Calculated properties

Calculations on the (101) surface plane of tetragonal Ca₂HfZrO₆ [P4₂/n] with r²SCAN yield a surface energy of 1.36 J/m2.
Calculations on the (041) surface of Zr3P [Cmcm] with r²SCAN yield a surface energy of 1.89 J/m2.
With r²SCAN, we obtain for the (041) surface plane of orthorhombic ErReB₄ [Pbam] a surface energy of 2.35 J/m2.
Calculations on the (30-31) surface of Hf6PtAlSb [P-6] with r²SCAN yield a surface energy of 2.02 J/m2.
Calculations on the (211) surface plane of cubic MgPdP [F-43m] with r²SCAN yield a surface energy of 0.83 J/m2.
Calculations on the (101) surface plane of tetragonal Ti₃P [I-4] with r²SCAN yield a surface energy of 2.16 J/m2.
With r²SCAN, we obtain for the (0001) surface of NbW9 [R-3m] a surface energy of 3.58 J/m2.
With r²SCAN, we obtain for the (310) surface plane of orthorhombic Lu₂Hf₄Ga₃C₃ [Cmcm] a surface energy of 1.79 J/m2.
With r²SCAN, we obtain for the (111) surface plane of cubic TiNi₆Si [Fm-3m] (spin polarisation off) a surface energy of 2.20 J/m2.
Calculations on the (111) surface of ZrNi2Be3 [Cmmm] (no spin) with r²SCAN yield a surface energy of 2.46 J/m2.
With r²SCAN, we obtain for the (100) surface plane of cubic Ti₃TaO [Pm-3m] a surface energy of 2.00 J/m2.
Experimentally, SiO2 (phase not stated) has a mean surface energy of 0.287 J/m². Calculations on the (0001) surface plane of rhombohedral SiO₂ [R-3m] with r²SCAN yield a surface energy of 0.01 J/m2.
With r²SCAN, we obtain for the (221) surface plane of CsCl-type MgPd [Pm-3m] a surface energy of 1.37 J/m2.
Calculations on the (111) surface plane of cubic Er₂Ir₆B [Fm-3m] with PBEsol yield a surface energy of 2.49 J/m2.
With r²SCAN, we obtain for the (001) surface of NaLa2CuGa2Ta2O12 [P42/n] (remark: may be polar) a surface energy of 1.26 J/m2.
With r²SCAN, we obtain for the (111) surface plane of tetragonal Er₂RuIr [P4/mmm] a surface energy of 1.93 J/m2.
Calculations on the (20-21) surface of Y3CoNi2Al3 [P-62m] (no spin) with r²SCAN yield a surface energy of 1.47 J/m2.
Calculations on the (021) surface plane of orthorhombic Sc₃P [Pnma] with r²SCAN yield a surface energy of 1.41 J/m2.
Calculations on the (114) surface of MnB [I41/amd] with r²SCAN yield a surface energy of 2.69 J/m2.
With r²SCAN, we obtain for the (001) surface plane of tetragonal MgPd₁₁P₂ [P4/mmm] a surface energy of 1.45 J/m2.
With r²SCAN, we obtain for the (001) surface plane of monoclinic PbHg₃CdZn₄Sn₃O₁₆ [P2] (remark: perhaps lowered by a distortion) a surface energy of 0.79 J/m2.
Calculations on the (211) surface plane of B2 YRh with r²SCAN yield a surface energy of 1.48 J/m2.
With r²SCAN, we obtain for the (110) surface plane of tetragonal Zr₃Te [I-4] a surface energy of 1.31 J/m2.
Calculations on the (10-12) surface plane of hexagonal ZrN [P6₃/mmc] with r²SCAN yield a surface energy of 2.07 J/m2.
With r²SCAN, we obtain for the (10-11) surface plane of hexagonal ErIr₃B₂ [P6/mmm] a surface energy of 2.02 J/m2.
Calculations on the (10-10) surface plane of hexagonal ThTa₃Ni₂ [P6/mmm] (spin polarisation off) with r²SCAN yield a surface energy of 2.05 J/m2.
With r²SCAN, we obtain for the (11-21) surface of Y3Ni2RuAl3 [P-62m] (no spin) a surface energy of 1.37 J/m2.
Calculations on the (10-13) surface plane of hexagonal ZrTa₂B₆ [P6/mmm] with r²SCAN yield a surface energy of 2.03 J/m2.
Calculations on the (102) surface plane of tetragonal Zr₃Ru [P4/mmm] with r²SCAN yield a surface energy of 1.75 J/m2.
Calculations on the (0001) surface plane of trigonal SrCuAlSi₂S₇ [P3₁] with r²SCAN (remark: may be polar) yield a surface energy of 0.58 J/m2.
Calculations on the (10-10) surface plane of hexagonal Zr₂Te [P-62m] with r²SCAN yield a surface energy of 0.93 J/m2.
Calculations on the (110) surface plane of tetragonal Hf₂SiB [I4₁md] with r²SCAN yield a surface energy of 2.13 J/m2.